Simulation summary

bare tungsten(110), tetrakis(dimethylamido)hafnium adsorbed on a full inhibitor layer of FC6H4NH2 (bound by FC6H4NH2 → C6H5NF* + ½ H2; 2.7 per nm²), less one molecule per cell,, 10 Pa gas pressure, 1.48 nm² cell by transition-state theory on optB88-vdW//r2SCAN+rVV10 (remark: not checked against measurements; with estimated vibrations) → log10 of the equilibrium fractional coverage by the intact molecule at 250 °C, ignoring reactions -7.3